Calculated properties

Ru(acac)3 adsorbed on bare Ru(0001), coverage 0.63 × 10¹⁴ cm⁻², molecular state / rev-vdW-DF2 (remark: partly dissociated, with a bond stretched by over 18%) / d(Ru_ads–Ru_surf), shortest 2.64 Å